Task: estimate the rev-vdW-DF2 result for an adlayer of atomic Si on Ni/Si-terminated NiSi(010) (axes b < a < c) (slab cell with a surface area of 1.16 nm²) (remark: not checked against measurements; at best metastable in rev-vdW-DF2).
Answer: average formation energy per adsorbate at a coverage of 15.6 nm⁻², relative to gas-phase SiH$_{4}$ and H$_{2}$ -0.30 eV and average formation energy per adsorbate at a coverage of 17.3 nm⁻², relative to gas-phase SiH$_{4}$ and H$_{2}$ -0.15 eV

Task: estimate the optB88-vdW//rev-vdW-DF2 result for C$_{2}$H$_{2}$* dissociation to 2 CH* on Ir(111) pre-covered with 16.5 Si atoms/nm² (slab cell with a surface area of 1.03 nm²) (remark: the same calculation in rev-vdW-DF2 missed its lab check on clean surfaces' barriers; the surface itself rearranges; the layer has a lower arrangement that the search missed; the layer is metastable).
Answer: intrinsic activation energy of the surface step, from the adsorbed reactant 1.88 eV

Q: What does transition-state theory on optB88-vdW//r²SCAN+rVV10 give for the reaction [C4H9S]* + HfCp(NMe2)3 → NMe2* + [C4H9S]Hf(C5H5)(NMe2)2 (HfCp(NMe2)3 = (cyclopentadienyl)tris(dimethylamido)hafnium) at a full inhibitor layer of butanethiol (bound by BuSH + OH* → C4H9S* + H2O; 3.3 per nm²), less one molecule per cell, on a-HfO$_{2}$ with a surface OH coverage of 6.7 per nm² (surface cell area 1.19 nm², p = 10 Pa) (remark: not checked against measurements; from a constrained structure, not a true saddle; in the adsorbed product the ligand only bridges to the surface; one patch of a glass that a learned potential made; the constraint may raise the top; the products lie above the transition state; the separated products may be too high; with estimated vibrations)?
A: The lg(r$_{net}$ / s⁻¹) per site, competing pathways excluded, T = 150 °C is -11.0, the lg(r$_{net}$ / s⁻¹) per site, competing pathways excluded, T = 250 °C is -10.8 and the lg(r$_{net}$ / s⁻¹) per site, competing pathways excluded, T = 350 °C is -8.6.

Task: estimate the ωB97M-V//ωB97X-D3(BJ) result for the gas-phase dissociation B(SMe)3⁺ → B(SMe)2 + SMe⁺ (remark: not checked against measurements).
Answer: dissociation energy D_0 4.80 eV